First-principles data

MnCuGa (Imma, no. 74)
functional: r2SCAN
bulk modulus: 112 GPa

Zr5C4Sb (P63/mmc)
functional: r2SCAN
volume: 15 Å³/atom

TcMn2Os (P4/mmm, no. 123)
functional: r2SCAN
bulk modulus: 213 GPa

Cu3SnO5 (C2/c, no. 15)
functional: r²SCAN+U
bulk modulus: 107 GPa

Li6SbOF (F-43m, no. 216), (3 1 1)-oriented surface
functional: r²SCAN+rVV10
remark: may be polar
surface energy: 0.6 J/m2

Sr2Nb2O5 (P4/mmm)
functional: r2SCAN
net magnetic moment: 0.0 μB/atom

Co8Ga (I4/mmm)
functional: r2SCAN
shear modulus: 90 GPa
Young's modulus: 234 GPa

YAl2ThO5N (Pmc21)
functional: r2SCAN
density: 7.30 g/cm³
energy above competing phases: 108 meV/atom
cohesive energy: 6.92 eV/atom

Pt3CTe (I4/mmm, no. 139)
functional: r²SCAN+rVV10
net magnetic moment: 0.0 μB/atom

FeScSb2O6 (Pcc2, no. 27)
functional: r²SCAN+U+rVV10
net magnetic moment: 0.0 μB/atom

Ba2MoN2 (C2/m, no. 12)
functional: r2SCAN
volume: 24 Å³/atom

Ti4Cu11Zn (Pm-3m, no. 221)
functional: r2SCAN
shear modulus: 49.9 GPa
Young's modulus: 135 GPa

MgSbTe (Cm)
functional: r²SCAN+rVV10
volume: 32 Å³/atom

MgSn5N4 (P3m1, no. 156)
functional: r²SCAN+rVV10
volume: 18 Å³/atom

Ba3SrO3 (P21/m)
functional: r2SCAN
remark: the magnetic order is undecided
largest atomic moment: 0.07 μB
magnetisation: 0.02 T
size of the spin polarisation at Fermi level: 11 %

WMoO6 (P2_12_12_1, no. 19)
functional: HSE06
volume: 17 Å³/atom

NiMnN2 (R-3m, no. 166)
functional: r2SCAN
volume: 10 Å³/atom

Ti2GeSi3 (C222_1, no. 20), (1 3 1)-oriented surface
functional: r2SCAN
surface energy: 1.7 J/m2

Mg4Si2O7(NH2)(OH) (Cm, no. 8), (0 1 0)-oriented surface
functional: r²SCAN+rVV10
surface energy: 1.2 J/m2

CuFeO(AsO4) (Pnma, no. 62)
functional: r2SCAN
shear modulus: 47 GPa
Young's modulus: 125 GPa

Ca2SnGe5Se8 (Cmmm, no. 65)
functional: r²SCAN+rVV10
density: 5.25 g/cm³
cohesive energy: 3.83 eV/atom
states at Fermi level: 0.012 per eV per atom

Mn2Rh3O8H (R-3m, no. 166)
functional: r2SCAN
magnetisation with spins free to turn: 0.00 T

Sr9La6Al6Re4O35 (Immm, no. 71)
functional: r2SCAN
volume: 13 Å³/atom

Al3CrO6 (P321)
functional: r²SCAN+U
net magnetic moment: 0.0 μB/atom